MgZn4STe4 (No. 119) by DFT (PBEsol) => elastic Debye temperature 228.0 K